{"compound": "C3HS5Cl", "space_group": "P1", "system": "element: C", "method": "r2SCAN, with a core hole", "mean C 1s binding energy with a core hole [eV]": 284.67, "range of the C 1s binding energies over the sites [eV]": 0.83}